{"compound": "K4V2O7", "space_group": "C2/m", "method": "r2SCAN+U", "density [g/cc]": 2.72, "E_hull (compound itself excluded from the hull) [meV/atom]": -14}
{"compound": "ZrFePo", "space_group": "F-43m", "method": "HSE06", "calculated smallest valence-to-conduction band separation at the same k-point [eV]": 1.52}
{"compound": "Tl2Mn2OF5", "space_group": "I4mm", "method": "r2SCAN+U", "density [g/cc]": 7.29, "E_hull (compound itself excluded from the hull) [meV/atom]": 52}
{"compound": "Ni2ScSbO6", "space_group": "R3", "method": "r2SCAN", "shear elastic modulus [GPa]": 90, "Young's modulus [GPa]": 234}